Compound & Space group & Case & Theory & Remark & Result \\
\hline
Lu3Ni8Al & P63/mmc & r2SCAN structure & HSE06 + Boltzmann transport with a constant relaxation time & the same calculation in r2SCAN missed its lab check on Hall coefficients for a constant mean free path & ordinary Hall effect (OHE) coefficient in a weak a-axis magnetic field at 295 K (negative for electrons) -1.92 ×10⁻¹⁰ m³/C; ordinary weak-field Hall coefficient at 295 K with the field along the c axis (negative for electron-like carriers) 3.97 ×10⁻¹⁰ m³/C; directionally averaged low-field Hall coefficient R$_{0}$ at T = 295 K 0.042 ×10⁻¹⁰ m³/C \\
sodium–magnesium neutral-atom pair in isolation & - & spin treatment: unrestricted, state: lowest found & scalar-relativistic r2SCAN & - & ⟨S^2⟩ at 0.35 Å separation 0.78; ⟨S^2⟩ at 0.4 Å separation 0.78; ⟨S^2⟩ at 0.45 Å separation 0.78; ⟨S^2⟩ at 0.5 Å separation 0.77; ⟨S^2⟩ at 0.6 Å separation 3.75; ⟨S^2⟩ at 0.7 Å separation 0.77 \\
gas-phase electron-impact dissociative ionization e + RuF₄ → RuF₃⁺ + F + 2e & - & - & CCSD(T)//ωB97X-D3(BJ) & not checked against measurements; a ground state's spin is unsure & thermodynamic threshold energy at 0 K 14.19 eV \\
pristine Ru(0001) & - & C atom (bonded to H, 2 C and Ru; one of 4 alike) of intact adsorbed tricarbonyl(1,3-cyclohexadiene)ruthenium, surface coverage 0.99 nm⁻² & r2SCAN ΔSCF on r2SCAN+rVV10 geometries & not checked against measurements; at best metastable, as a reacted form is lower & initial-state part of the C 1s shift (relative to C bonded to H, 2 C and Ru in gaseous Ru(chd)(CO)3, 1.43, 1.51 and 2.22 Å from its heavy neighbours, after adding the adsorbate-free surface's work function) 0.86 eV \\
anatase-phase TiO$_{2}$ with tungsten substituting for 2 of the titanium atoms and 1 titanium vacancy in 8 formula units & - & minimum-energy configuration among those examined, symmetry P2, at zero applied stress, ideal anatase axes ordered a ≤ b & DFT-LDA & the same calculation in PBEsol on the r2SCAN+rVV10 structure missed its lab check & ion-clamped dielectric constant in the a direction 6.29; optical dielectric constant along the b axis 6.29; optical dielectric constant along the c axis 5.65 \\
MgO & Fm-3m & Se on O's site & r2SCAN with HSE06 band edges & - & ZPL (e⁻ capture at q = +1) 5.24 eV; lattice relaxation energy for electron capture by the +1 charge state 0.85 eV; average phonon energy for electron capture in charge state +1 72 meV; Huang–Rhys factor (lower bound) for electron capture in the +1 charge state 11.8; classical electron capture barrier for charge state +1 5.69 eV; PL FWHM (300 K, electron capture, initial charge +1) 0.62 eV \\
amorphous In-Zn-O with In:Zn = 1:3 & - & O atom (bonded to 1 In and 3 Zn; 3.56 Å from the defect) at interstitial H (charge +1; as a hydroxyl; nearest metals Zn at 2.3 Å, Zn at 2.4 Å, Zn at 2.4 Å, Zn at 2.6 Å and Zn at 2.6 Å) & LAK on r2SCAN geometries & such values missed their lab check; a learned potential made the glass & C_Q(¹⁷O) -2.14 MHz \\
amorphous In-Ga-Zn oxide (In:Ga:Zn = 4:2:3) & - & Zn atom (bonded to 5 O; 3.64 Å from the defect) at an O vacancy holding two H (charge +2; as one H on metal and a hydroxyl; the missing O was bonded to 4 In; nearest metals In at 2.1 Å, In at 2.3 Å, In at 2.6 Å, In at 2.6 Å and In at 3.3 Å) & LAK on r2SCAN geometries & such values missed their lab check; a learned potential made the glass & ⁶⁷Zn quadrupolar coupling constant C_Q 8.8 MHz \\
zinc(II) selenide & F$\bar{4}$3m & Te replacing Se at the coherent twin interface with (111) twin plane, rotation-type twin, total supercell charge 0 & HSE06 on r2SCAN geometries & not checked against measurements & segregation energy at the site closest to the fault plane (negative = bound) -0.002 eV \\
C$_{2}$H$_{6}$(ads) → 2 CH$_{3}$(ads) on Ti$_{5}$Si$_{3}$(0001) with Si/Ti termination & - & - & RPBE//rev-vdW-DF2 & not checked against measurements; the program warned about an electronic state; its magnetic state may differ from rev-vdW-DF2's & ΔE$_{rxn}$ (species adsorbed separately) -1.21 eV \\
Al(acac)(CH3)2 adsorbed on Mo(111) & - & acac: acetylacetonate & rev-vdW-DF2 & this method missed its lab check on binding energies & Gibbs free energy change on adsorption (harmonic) at 200 °C and 10 Pa -1.52 eV; Gibbs free energy change on adsorption (harmonic) at 300 °C and 10 Pa -1.19 eV; Gibbs free energy change on adsorption (harmonic) at 400 °C and 10 Pa -0.86 eV \\
RuCl₂(CO)* → RuCl(CO)* + Cl* on the Al-terminated RuAl(100) surface & - & - & optB88-vdW//rev-vdW-DF2 & this method puts whole depositions too far uphill & ΔE$_{rxn}$ (species adsorbed separately) -0.17 eV \\
elementary step Mo(PF$_{3}$)$_{4}$* + * → Mo(PF$_{3}$)$_{3}$* + PF$_{3}$* on Si-terminated Mo$_{3}$Si(110) & - & - & rev-vdW-DF2 & this method puts whole depositions too far uphill & ΔE$_{rxn}$ (species adsorbed separately) -1.24 eV \\
gas-phase ion-pair formation e⁻ + n-C3F7 → CF3CF2CF⁺ (rearranged) + F⁻ + e⁻ & - & parent molecule: heptafluoropropyl radical & r2SCAN-D4//ωB97X-D3(BJ) & not checked against measurements & thermodynamic threshold energy at 0 K 10.28 eV \\
vaporization of 1/2 Nb$_{2}$Cl$_{10}$(s) as NbCl$_{5}$(g) & - & molecular crystal, sp. gr. C2/m, Z(primitive) = 3 & PBE0-D4//rev-vdW-DF2 & the same calculation in rev-vdW-DF2 missed its lab check on differences between like compounds & ΔE$_{sub}$ (static, no vibrations) 75.4 kJ mol⁻¹; enthalpy of sublimation at 298 K 70.6 kJ mol⁻¹ \\
LaLuO$_{3}$ with the perovskite structure & - & P21/m film in (001) orientation, strained -3% along both in-plane directions, a ≤ b in the pseudocubic basis & DFT-LDA & not checked against measurements & cell parameter a 3.981 Å; cell parameter along the b axis 3.981 Å; c lattice parameter 4.221 Å; V per formula unit 66.89 Å3; average inter-octahedral bond angle at the shared anions 142.3 °; maximum absolute deviation of the lattice angles α, β, γ from 90° 1.6 ° \\
substrate-free ultrathin film of anatase-type TiO$_{2}$ (parent space group I41/amd, (101) orientation, 4 cation layers) & - & 2×1 cell of area 39 Å², 2 O on each side replaced one-for-one with NH & one-shot HSE06 on r2SCAN+rVV10 orbitals and geometries & not checked against measurements; sensitive to the arrangement of H; the k-mesh can miss a band edge & E$_{vac}$ − E$_{VBM}$ averaged over both surfaces 6.75 eV \\
gas-phase dissociative ionization e⁻ + WF5(NEtMe) → WF5 + NEtMe⁺ (rearranged) + 2 e⁻ & - & - & ωB97M-V//ωB97X-D3(BJ) & not checked against measurements & thermodynamic threshold energy at 0 K 8.14 eV \\
a-Si$_{2}$N$_{2}$O with NH$_{2}$, OH and NH surface densities of 1.7, 3.4 and 3.4 nm⁻² & - & band of the bend of NH bonded to two Si (mixed with the antisymmetric Si-N stretch of NH bonded to two Si; 4 modes per cell), slab model with a cell area of 1.2 nm² & rev-vdW-DF2 & not checked against measurements; one small patch, and a learned potential made the glass & IR intensity per cell from the dynamic dipole normal to the surface 51 km/mol \\
amorphous multicomponent oxide with In, Ga and Zn cations in a mole ratio of 4:1:1 & - & In atom (with a share of the trapped electrons; neighbours O at 2.07, 2.10, 2.30 and 2.43 Å; nearest metal Ga at 2.80 Å; 1.67 Å from the defect) at an O vacancy (charge 0; the missing O was bonded to 1 In, 1 Ga and 2 Zn; nearest metals Ga at 1.6 Å, In at 1.7 Å, Zn at 2.4 Å, Zn at 2.5 Å and Zn at 3.5 Å) & r²SCAN & not checked against measurements; a learned potential made the glass; with the core hole its sign may differ & In 1s binding energy shift without final-state effects, relative to the In average in the defect-free film 0.22 eV; initial-state indium 1s core-electron binding energy minus that of the same atom without the defect 0.62 eV \\
gaseous SiMe3(nBu) & - & name: butyltrimethylsilane & ωB97X-D3(BJ) & - & Si–C interatomic distance (central atom to ligand) 1.879 Å; θ$_{min}$(C–Si–C) 109 °; largest angle subtended at Si by two C atoms 110 ° \\
non-crystalline SiO$_{2}$ with 4.1 surface OH groups per square nanometer & - & reaction O-H* + RuO4 → O-RuO3(OH)*, 1.45 nm² periodic slab model & r2SCAN+rVV10 & one patch of a glass that a learned potential made; the slab has a lower form & q$_{B}$(reacting Ru, TS) from Bader charge analysis 2.46 e \\
OH/H-terminated Si(100)-(2×1) (one of each per dimer, all OH on the same side of the dimer row) & - & surface O atom (bonded to 2 H; donating an H bond to F, donating an H bond to O; 1.0 Å above the adsorbate-free surface's top heavy atom) beside reacted XeF2 (split into Xe (with no bond to the surface) and 2 × F (on Si)), surface coverage 0.85 nm⁻² & r2SCAN ΔSCF on r2SCAN+rVV10 geometries & its lab check passed, but had no case like this; other products may be lower & binding energy E$_{b}$ of the oxygen 1s level with respect to the vacuum level of the surface without adsorbates (calibrated to one measured line) 537.18 eV \\
amorphous In-Zn-O with In:Zn = 1:1 & - & O atom (bonded to 1 In and 3 Zn; 2.93 Å from the defect) at an O vacancy holding one H (charge +1; as H on metal; the missing O was bonded to 1 In and 3 Zn; nearest metals Zn at 1.9 Å, In at 1.9 Å, Zn at 2.1 Å, Zn at 2.6 Å and Zn at 3.3 Å) & r²SCAN & such values missed their lab check; a learned potential made the glass & C_Q(¹⁷O) 1.40 MHz; quadrupolar asymmetry parameter η$_{Q}$ 0.62 \\